When TaRu5CoAl5 (space group #119) is calculated with PET-OMat-S (machine-learned potential), the E_f is -0.66 eV/atom.
When ordered Si2.5Ge0.5C2 (space group #44) is calculated with r2SCAN, the cell volume per atom is 11.9 A^3/atom.
When ordered AuCd0.5Zn0.5 (space group #123) (relaxed from Cmmm) is calculated with LDA (VWN) (remark: doubtful), the mean Fermi speed is 13.89 10⁵ m/s.
When BiScCl6 (space group R-3) is calculated with RS-DDH, the calculated Eg is 4.58 eV.